Calculated properties

crystal, case, functional, remark, result
C_Hf point defect close to the interface of amorphous HfO₂ on amorphous InGaZn₄O₇, "1.2 Å deep in the a-HfO₂ layer measured from interface 1, bonded to 5 O", HSE06 hybrid DFT, one site in one model; a metastable level; includes a wider rearrangement of the stack; this method missed its lab check, transition level above valence band of amorphous InGaZn4O7 (+1/0) 0.96 eV; transition level below conduction band of amorphous InGaZn4O7 (+1/0) 1.51 eV; transition level above valence band of amorphous HfO2 (+1/0) 0.70 eV; transition level below conduction band of amorphous HfO2 (+1/0) 4.85 eV
carbon interstitial close to the amorphous Al₂O₃/amorphous InGaZn₄O₇ interface, "on the amorphous InGaZn₄O₇ side of interface 1 at 1.8 Å, 3 O neighbours in the +4 state and 1 O + 2 Zn in the 0 state", HSE06 hybrid DFT, one site in one model; one charge is only metastable; the glass itself may hold the carrier; a lower electronic state wasn't relaxed; this method missed its lab check, transition level above valence band of amorphous InGaZn4O7 (+1/0) 2.83 eV; transition level below conduction band of amorphous InGaZn4O7 (+1/0) -0.36 eV; transition level above valence band of amorphous Al2O3 (+1/0) 2.63 eV; transition level below conduction band of amorphous Al2O3 (+1/0) 2.81 eV